a-InGaZnO₄ obtained at a quenching rate of 270 K ps⁻¹, O atom (bonded to 2 In and 1 Zn; 2.78 Å from the defect) at an O vacancy holding one H (charge +1; as H on metal; the missing O was bonded to 1 In, 1 Ga and 2 Zn; nearest metals Ga at 1.9 Å, In at 2.2 Å, Zn at 2.3 Å, Zn at 2.5 Å and Zn at 3.6 Å) by HSE06 on r2SCAN geometries (remark: such values missed their lab check; a learned potential made the glass; includes a lasting rearrangement of the glass) -> C_Q(¹⁷O) 5.73 MHz